Calculations on PbSeS in P2/m (1 + 1 superlattice) with r2SCANh yield a median of the optical transition energies of 4.408 eV. Calculations on ordered K0.5Na0.5NbO3 in P4mm (1 + 1 superlattice) with GGA-PBEsol yield a median of the optical transition energies of 5.310 eV. With HSE03, we obtain for ordered Zn0.5Cd0.5CN2 in R-3m (1 + 1 superlattice) a median of the optical transition energies of 8.129 eV. With rev-vdW-DF2, we obtain for montroydite (mercury(II) oxide) a median of the optical transition energies of 4.935 eV. Calculations on YScC3N6 in P2_1/m (2 + 2 superlattice) with HSE yield a median of the optical transition energies of 7.832 eV. With HSE, we obtain for c-boron phosphide a median of the optical transition energies of 7.220 eV and a directional harmonic mean hole mass ⟨1/mh*⟩⁻¹ of 0.270 m_e. Calculations on ordered Sr0.5Ca0.5TiO3 in P4/mmm (1 + 1 superlattice) with revTPSS yield a median of the optical transition energies of 5.789 eV. With HSE, we obtain for cubic boron arsenide a median of the optical transition energies of 6.731 eV and a directional harmonic mean hole mass ⟨1/mh*⟩⁻¹ of 0.226 m_e. Calculations on scandium mononitride in P4_2/mnm with HSE yield a median of the optical transition energies of 7.460 eV. With HSE12s, we obtain for Rb2Pb2AsBi in P3m1 a median of the optical transition energies of 2.632 eV. Calculations on CuBSeS in I212121 (1 + 1 superlattice) with HSE yield a median of the optical transition energies of 6.773 eV. Calculations on AlSb in P42/mnm with DFT-LDA yield a median of the optical transition energies of 3.379 eV. With LAK, we obtain for CeZrS4 in P4/mmm (1 + 1 superlattice) a median of the optical transition energies of 3.034 eV. With r²SCAN, we obtain for La2S3 in P21/m a median of the optical transition energies of 5.802 eV. Calculations on LaYAl2O6 in P4/mmm (2 + 2 superlattice) with evGW0@r2SCAN yield a median of the optical transition energies of 11.08 eV. With GGA-PBEsol, we obtain for alpha-PbO2-type titania a median of the optical transition energies of 4.928 eV. Calculations on RbCN in R3m with DD-PBE0 yield a median of the optical transition energies of 15.02 eV. With M08-SO, we obtain for Be8CoIrAl2 in P-4m2 (1 + 1 superlattice) a median of the optical transition energies of 5.949 eV. Calculations on ordered Zr0.5Hf0.5O2 in I4_1/a with r²SCAN (remark: doubtful: a label or description may not fit the structure that was computed) yield a median of the optical transition energies of 9.084 eV. With HSE, we obtain for RbAuC2 in P4/mmm a median of the optical transition energies of 6.391 eV. With HSE, we obtain for ordered Ba0.5Ca0.5Mg2Sb2 in Cmme (2 + 2 superlattice) a median of the optical transition energies of 3.587 eV. Calculations on AgCuCdSnSe2S2 in P-4 (2 + 2 superlattice) with revPBE0 yield a median of the optical transition energies of 5.611 eV. Calculations on ordered Zn0.5Cd0.5Se0.25Te0.75 in R3m (4 + 4 superlattice) with CAM-B3LYP yield a median of the optical transition energies of 7.975 eV. Calculations on ordered Mg0.75Zn0.25S in P-43m with mBJ yield a median of the optical transition energies of 8.336 eV.